Relaxed structures from a DFT study of one Ta atom on free-standing monolayer 1H-MoSe2 with two neighbouring empty Se columns

They can include metastable forms and reference structures, such as a clean host or a free molecule. Learned potentials proposed many of the starting structures, and made any amorphous part.

A slab (Mo27Se50Ta, net moment 3 μB), relaxed in r2SCAN+rVV10:
78
Lattice="14.8664 8.5831 0 -14.8664 8.5831 0 0 0 17" pbc="T T F"
Se -2.343 15.606 6.381
Se -2.325 4.34 6.489
Se 10.882 10.003 6.507
Se -4.092 12.803 6.532
Se -0.758 12.785 6.499
Se 2.472 12.938 6.548
Se -5.744 4.304 6.59
Se 4.187 4.311 6.603
Se -0.729 7.118 6.595
Se -7.55 7.21 6.623
Se -4.129 7.162 6.563
Se 2.593 7.18 6.596
Se 5.898 7.189 6.598
Se 9.232 7.182 6.589
Se -5.815 10.001 6.576
Se -2.449 9.961 6.551
Se 0.912 9.987 6.567
Se -9.248 10.065 6.631
Se 4.223 10.052 6.582
Se 7.535 10.066 6.604
Se -7.376 12.881 6.594
Se 5.739 12.965 6.62
Se 1.023 4.179 6.664
Se -11.145 7.397 6.749
Se -0.198 1.139 7.068
Mo -0.482 15.937 8.003
Mo -2.395 2.433 8.128
Mo -4.055 5.25 8.193
Mo -0.709 5.206 8.247
Mo -7.436 5.283 8.245
Mo -5.806 8.112 8.235
Mo -2.439 8.079 8.216
Mo 0.92 8.108 8.239
Mo 7.566 8.143 8.244
Mo 10.969 8.112 8.199
Mo -4.11 10.925 8.217
Mo -0.778 10.904 8.203
Mo -7.443 10.977 8.249
Mo 2.542 10.987 8.224
Mo 9.243 10.964 8.231
Mo -2.408 13.73 8.156
Mo -5.669 13.827 8.219
Mo 0.764 13.812 8.188
Mo 3.958 2.527 8.306
Mo 2.599 5.317 8.294
Mo 5.88 5.285 8.26
Mo -9.253 8.175 8.279
Mo 4.24 8.156 8.254
Mo 5.843 11.024 8.251
Mo 4.02 13.933 8.257
Mo -12.914 8.298 8.442
Mo 1.485 2.472 8.465
Ta -0.957 0.754 9.542
Se -2.371 4.261 9.843
Se -5.707 4.314 9.86
Se -4.109 7.137 9.865
Se -0.76 7.142 9.875
Se -7.508 7.197 9.885
Se 2.588 7.233 9.926
Se 5.912 7.2 9.91
Se 9.276 7.18 9.856
Se -11.039 7.3 9.911
Se -5.782 10.003 9.893
Se -2.44 9.972 9.871
Se 0.895 10.012 9.877
Se 11.044 9.969 9.922
Se -9.207 10.069 9.912
Se 4.205 10.07 9.905
Se 7.558 10.063 9.887
Se -4.049 12.835 9.864
Se -0.773 12.818 9.867
Se -7.335 12.892 9.89
Se 2.425 12.932 9.882
Se 5.752 12.959 9.887
Se -2.178 15.663 9.898
Se 4.212 4.346 9.971
Se 0.985 4.364 10.005
Se 1.264 0.991 10.619

A slab (Mo27Se50Ta, net moment 3 μB), relaxed in r2SCAN+rVV10:
78
Lattice="14.8664 8.5831 0 -14.8664 8.5831 0 0 0 17" pbc="T T F"
Se 1.307 0.969 6.413
Se 0.995 4.364 6.95
Se 4.218 4.395 6.971
Se 2.581 7.248 7.04
Se -11.018 7.269 7.034
Se 11.037 9.967 7.047
Se -2.212 15.658 7.042
Se -5.715 4.313 7.11
Se -2.375 4.252 7.123
Se -4.117 7.13 7.103
Se -0.765 7.135 7.091
Se -7.517 7.194 7.083
Se 5.908 7.216 7.058
Se 9.264 7.181 7.111
Se -5.793 9.999 7.07
Se -2.449 9.966 7.092
Se 0.886 10.014 7.089
Se -9.222 10.071 7.052
Se 4.199 10.078 7.066
Se 7.552 10.069 7.084
Se -4.066 12.827 7.098
Se -0.794 12.81 7.09
Se -7.343 12.895 7.073
Se 2.414 12.928 7.08
Se 5.741 12.957 7.087
Ta -0.953 0.729 7.414
Mo 1.559 2.528 8.498
Mo -12.923 8.113 8.527
Mo 3.955 2.61 8.647
Mo -0.715 5.195 8.717
Mo -7.444 5.282 8.726
Mo 2.601 5.334 8.672
Mo 5.881 5.301 8.706
Mo -5.816 8.109 8.73
Mo -2.445 8.073 8.748
Mo 0.911 8.111 8.727
Mo 7.56 8.149 8.726
Mo -9.267 8.165 8.69
Mo 4.234 8.165 8.716
Mo -4.121 10.919 8.746
Mo -7.451 10.979 8.711
Mo 2.533 10.989 8.746
Mo 5.836 11.026 8.722
Mo 9.238 10.965 8.741
Mo -5.679 13.825 8.746
Mo 4.006 13.936 8.715
Mo -2.388 2.421 8.829
Mo -4.06 5.243 8.776
Mo 10.958 8.107 8.767
Mo -0.79 10.902 8.76
Mo -2.431 13.723 8.806
Mo 0.75 13.799 8.77
Mo -0.521 15.891 8.937
Se -0.103 1.086 9.854
Se -11.129 7.38 10.248
Se 1.028 4.181 10.312
Se -7.558 7.21 10.344
Se -9.268 10.076 10.32
Se -5.749 4.303 10.381
Se 4.183 4.346 10.381
Se -0.736 7.11 10.369
Se -4.137 7.159 10.402
Se 2.583 7.192 10.373
Se 5.893 7.199 10.373
Se 9.223 7.18 10.378
Se -5.827 9.999 10.388
Se -2.459 9.956 10.413
Se 0.899 9.99 10.4
Se 4.213 10.058 10.39
Se 7.531 10.07 10.369
Se -4.106 12.796 10.434
Se -7.384 12.88 10.37
Se 2.458 12.938 10.421
Se 5.729 12.967 10.353
Se -2.324 4.326 10.475
Se 10.885 10 10.454
Se -0.776 12.78 10.465
Se -2.36 15.605 10.587

A slab (Mo27Se50), relaxed in r2SCAN+rVV10:
77
Lattice="14.8664 8.5831 0 -14.8664 8.5831 0 0 0 17" pbc="T T F"
Se 1.085 0.639 6.536
Se 0.975 4.274 6.916
Se -0.764 12.989 6.95
Se 4.198 4.367 6.961
Se -0.778 7.12 7.036
Se 2.55 7.238 7.016
Se -2.429 10.028 7.05
Se -2.378 4.149 7.127
Se -5.752 4.33 7.11
Se -4.111 7.14 7.076
Se -7.505 7.222 7.099
Se 5.86 7.22 7.06
Se 9.165 7.222 7.093
Se -10.965 7.288 7.07
Se 12.526 7.307 7.1
Se -5.777 10.034 7.054
Se 0.886 10.049 7.061
Se -9.21 10.068 7.056
Se 4.195 10.083 7.08
Se 7.502 10.091 7.107
Se -7.371 12.909 7.058
Se -4.072 12.92 7.056
Se 2.497 12.913 7.056
Se 5.766 12.971 7.116
Se 10.896 10.061 7.168
Mo 0.112 15.568 7.212
Mo 1.549 2.424 8.451
Mo 3.95 2.573 8.642
Mo 2.566 5.306 8.636
Mo -12.915 7.938 8.576
Mo -4.06 5.232 8.739
Mo -0.725 5.176 8.673
Mo 5.852 5.298 8.7
Mo 9.147 5.286 8.72
Mo -5.786 8.139 8.72
Mo -2.425 8.098 8.697
Mo 0.873 8.116 8.688
Mo -9.242 8.185 8.719
Mo 4.187 8.157 8.712
Mo 7.491 8.165 8.743
Mo -7.443 10.998 8.703
Mo -4.093 10.989 8.698
Mo -0.769 11.019 8.696
Mo 2.525 11.001 8.747
Mo 0.907 13.799 8.743
Mo -2.384 13.884 8.688
Mo 4.044 13.94 8.742
Mo -2.252 2.265 8.81
Mo -7.43 5.317 8.751
Mo 10.816 8.141 8.794
Mo 5.82 11.039 8.756
Mo 9.162 11.015 8.773
Se 0.033 0.914 9.767
Se 1.003 4.11 10.239
Se -0.759 7.097 10.333
Se 2.52 7.17 10.343
Se -11.075 7.345 10.324
Se -2.421 10.026 10.339
Se -9.25 10.104 10.326
Se -4.049 12.908 10.348
Se -2.339 15.8 10.337
Se -2.331 4.221 10.356
Se 4.14 4.337 10.359
Se -5.741 4.356 10.405
Se -4.093 7.17 10.363
Se 5.83 7.186 10.378
Se 9.13 7.18 10.409
Se -7.514 7.254 10.363
Se 0.85 10.024 10.356
Se 4.179 10.045 10.396
Se -5.773 10.053 10.361
Se 7.487 10.073 10.413
Se 10.89 10.054 10.422
Se -7.391 12.895 10.359
Se -0.774 12.93 10.37
Se 5.755 12.986 10.387
Se 2.53 12.923 10.464
